MgTiNb$_{2}$ (P4/nmm, no. 129) by r²SCAN -> net magnetic moment μ 0.00 μ_B/atom
Co$_{2}$IrSn (F$\bar{4}$3m, no. 216) by r²SCAN -> net magnetic moment μ 0.87 μ_B/atom
PtHf$_{2}$S$_{5}$ (P$\bar{1}$, no. 2) by r²SCAN+rVV10 -> net magnetic moment μ 0.00 μ_B/atom
Hf3V8Cr (P3m1) by r²SCAN -> net magnetic moment μ 0.36 μ_B/atom
Zn$_{2}$CoO$_{4}$ (I$\bar{4}$2d, no. 122) by r²SCAN+U -> net magnetic moment μ 0.00 μ_B/atom
La$_{2}$FeSi$_{4}$ (Amm2, no. 38) by r²SCAN -> net magnetic moment μ 0.00 μ_B/atom
V$_{2}$MoO$_{7}$ (P2$_{1}$/c, no. 14) by r²SCAN+U+rVV10 -> net magnetic moment μ 0.00 μ_B/atom
Sr$_{3}$Y$_{2}$Si$_{3}$ (P6$_{3}$/mcm, no. 193) by r²SCAN -> net magnetic moment μ 0.00 μ_B/atom
Sn$_{2}$Ge$_{2}$Sb$_{5}$ (R3m, no. 160) by r²SCAN+rVV10 -> net magnetic moment μ 0.00 μ_B/atom
Mg$_{2}$B$_{2}$O$_{5}$ (magnesium pyroborate) (P$\bar{1}$, no. 2) by r²SCAN -> net magnetic moment μ 0.00 μ_B/atom
Ba$_{2}$CrMnRu$_{2}$H$_{12}$ (Pc, no. 7) by r²SCANh (remark: the magnetic order is undecided) -> net magnetic moment μ 0.00 μ_B/atom
BaMo$_{2}$O$_{7}$ (barium dimolybdate) (P$\bar{1}$, no. 2) by r²SCAN -> net magnetic moment μ 0.00 μ_B/atom
PtIrBr7 (C2/m) by r²SCAN+rVV10 -> net magnetic moment μ 0.00 μ_B/atom
S (I222) by rev-vdW-DF2 -> net magnetic moment μ 0.00 μ_B/atom
NbFeGe (P-62m) by r²SCAN -> net magnetic moment μ 0.00 μ_B/atom
Mo$_{2}$Si$_{2}$O$_{7}$ (C2/m, no. 12) by r²SCANh -> net magnetic moment μ 0.00 μ_B/atom
La$_{2}$MgNiO$_{5}$ (I4/mmm, no. 139) by r²SCAN+U -> net magnetic moment μ 0.00 μ_B/atom
BaS$_{2}$ (barium disulfide) (C2/c, no. 15) by HSEsol -> net magnetic moment μ 0.00 μ_B/atom
Li6Mg6GaAlP8 (P-42m) by r²SCANh -> net magnetic moment μ 0.00 μ_B/atom
SnGe$_{3}$O$_{8}$ (Immm, no. 71) by r²SCAN -> net magnetic moment μ 0.00 μ_B/atom
BaAl$_{2}$Ge (P2$_{1}$/m, no. 11) by r²SCAN -> net magnetic moment μ 0.00 μ_B/atom
CoSe2 (P-3m1) by r²SCAN+rVV10 -> net magnetic moment μ 0.00 μ_B/atom
TeClF3 (P41) by r²SCAN+rVV10 -> net magnetic moment μ 0.00 μ_B/atom
MgZrN2 (R-3m) by r²SCAN+rVV10 -> net magnetic moment μ 0.00 μ_B/atom
IrVO3 (P-31m) by r²SCAN (remark: the magnetic order is undecided) -> net magnetic moment μ 0.10 μ_B/atom
Zr2WN4 (C2/m) by r²SCAN -> net magnetic moment μ 0.00 μ_B/atom
Ni$_{2}$TaSi (Pmn2$_{1}$, no. 31) by r²SCAN -> net magnetic moment μ 0.00 μ_B/atom
BiB$_{2}$Se$_{6}$ (P$\bar{1}$, no. 2) by r²SCAN+rVV10 -> net magnetic moment μ 0.00 μ_B/atom
WCu3 (P-1) by r²SCAN -> net magnetic moment μ 0.00 μ_B/atom
NaZnBi6 (R-3) by r²SCAN -> net magnetic moment μ 0.00 μ_B/atom
BaMoS$_{3}$ (P$\bar{6}$, no. 174) by r²SCAN -> net magnetic moment μ 0.00 μ_B/atom
Au$_{3}$SeF (P3m1, no. 156) by r²SCAN+rVV10 -> net magnetic moment μ 0.00 μ_B/atom